[optPBE-vdW] TaWSSe3 (P-6m2): density of states within about 0.4 eV of the Fermi level = 0.425 states/eV per atom
[DFT-HSE06] Ta2CrWN2 (P4mm): density of states within about 0.4 eV of the Fermi level = 0.238 states/eV per atom, energy of mixing from TaCrN and TaWN in the P4/nmm structure = -24.50 meV/atom
[DFT (LDA)] TiCoGe (P31m), Ga-on-Ge substitution (next to 6 Co and 3 Ti), 1 in 9: density of states within about 0.4 eV of the Fermi level = 0.795 states/eV per atom, spin polarisation near the Fermi level = 0.91 %, net spin moment of the cell = 0.538 μB, largest spin moment on one atom = 0.072 μB
[HSE12] Y5Ir3 (Cc), neutral Ir vacancy (10-fold site), 32-atom cell: density of states within about 0.4 eV of the Fermi level = 0.537 states/eV per atom
[r²SCAN+SOC] La3Ru2Sn7 (P2/m), As-on-Sn substitution (site 2 of 4), 1 in 14: density of states within about 0.4 eV of the Fermi level = 0.584 states/eV per atom
[r²SCAN+SOC] SnHf2MoS8 (C2/m), neutral Hf vacancy, 24-atom cell: density of states within about 0.4 eV of the Fermi level = 0.293 states/eV per atom
[HSE12s] Ni2In3 (P-3m1): density of states within about 0.4 eV of the Fermi level = 0.270 states/eV per atom
[DFT-r2SCAN] Hf2Zr4CN5 (Pmmm), O-on-N substitution (site 1 of 3), 1 in 20: density of states within about 0.4 eV of the Fermi level = 0.307 states/eV per atom
[MS-B86bl] HfWTi2O8 (P-4m2), Nb-on-W substitution, 1 in 4: density of states within about 0.4 eV of the Fermi level = 0.295 states/eV per atom
[DFT-PBEsol] HfPd3 (Pm-3m), neutral Pd vacancy, 32-atom cell (remark: doubtful): density of states within about 0.4 eV of the Fermi level = 0.423 states/eV per atom
[AM05] CaAuCuGe2 (I-4m2), neutral Au vacancy, 25-atom cell: density of states within about 0.4 eV of the Fermi level = 0.374 states/eV per atom
[DFT-r2SCAN] LaGa6Al (P4/mmm), neutral Al vacancy, 32-atom cell: density of states within about 0.4 eV of the Fermi level = 0.341 states/eV per atom
[OFR2] Pt3Au2 (P-3m1), neutral C interstitial, 35-atom cell: density of states within about 0.4 eV of the Fermi level = 0.775 states/eV per atom
[HSEsol] Ta4IrC2 (Cmcm), neutral Ta vacancy (4-fold site), 42-atom cell: density of states within about 0.4 eV of the Fermi level = 0.381 states/eV per atom
[DFT (LDA)] Y6ZnTe3S2 (C2/m): density of states within about 0.4 eV of the Fermi level = 0.450 states/eV per atom
[SOGGA11] W2IrCo (P4/mmm), neutral Co vacancy, 32-atom cell: density of states within about 0.4 eV of the Fermi level = 0.671 states/eV per atom
[WC] PdCuIn4 (I422), neutral Pd vacancy, 24-atom cell (remark: doubtful): density of states within about 0.4 eV of the Fermi level = 0.387 states/eV per atom
[GAM] NbB2 (P-3m1): density of states within about 0.4 eV of the Fermi level = 0.313 states/eV per atom
[DFT (LDA)] IrAg2Zn8 (Immm): density of states within about 0.4 eV of the Fermi level = 0.254 states/eV per atom
[DFT-PBEsol] Ni7Cu2 (P-31m): density of states within about 0.4 eV of the Fermi level = 1.458 states/eV per atom, spin polarisation near the Fermi level = -51.35 %, largest spin moment on one atom = 0.548 μB
[DFT-r2SCAN] AgCu4Sn (F-43m), Sb-on-Sn substitution, 1 in 4: density of states within about 0.4 eV of the Fermi level = 0.336 states/eV per atom
[DFT-PBEsol] SrCoSeO6 (P312), neutral O vacancy, 27-atom cell: density of states within about 0.4 eV of the Fermi level = 0.384 states/eV per atom, spin polarisation near the Fermi level = -46.50 %, net spin moment of the cell = 3 μB, largest spin moment on one atom = 1.539 μB
[vdW-DF-C09] LuFe4Al8 (I4/mmm), neutral Al-on-Fe antisite, 26-atom cell: density of states within about 0.4 eV of the Fermi level = 0.542 states/eV per atom, spin polarisation near the Fermi level = -18.79 %, net spin moment of the cell = 7.789 μB, largest spin moment on one atom = 1.493 μB
[DFT-HSE06] Co2FeSi (Fm-3m), Cr substituting for Fe, 1 in 8: density of states within about 0.4 eV of the Fermi level = 0.122 states/eV per atom, spin polarisation near the Fermi level = 98.98 %, net spin moment of the cell = 46 μB, largest spin moment on one atom = 3.281 μB
[DFT-HSE06] ScTiAl6 (P4/mmm), neutral Al antisite on the Ti site, 64-atom cell: density of states within about 0.4 eV of the Fermi level = 0.323 states/eV per atom
[r²SCAN+rVV10] MgZr12Al3 (P4/mmm), Ge substituting for Al (site 1 of 2), 1 in 6: density of states within about 0.4 eV of the Fermi level = 0.861 states/eV per atom
[mBEEF] GeSiC(110) surface (I41md), 5.9 Å film: density of states within about 0.4 eV of the Fermi level = 0.305 states/eV per atom
[DFT-PBEsol] Sc2PdAg (Fm-3m): density of states within about 0.4 eV of the Fermi level = 0.827 states/eV per atom
[DFT-HSE06] IrCuAl2 (Cmme), neutral Al antisite on the Cu site, 32-atom cell: density of states within about 0.4 eV of the Fermi level = 0.170 states/eV per atom
[BEEF-vdW] Nb4Co3Ni3Al2 (Pm): density of states within about 0.4 eV of the Fermi level = 1.251 states/eV per atom
[r²SCAN+SOC] AuCu7Sn8 (P2/m), neutral H in an interstitial position, 32-atom cell: density of states within about 0.4 eV of the Fermi level = 0.311 states/eV per atom
[DFT-HSE06] V3W5 (P4/mmm): density of states within about 0.4 eV of the Fermi level = 0.509 states/eV per atom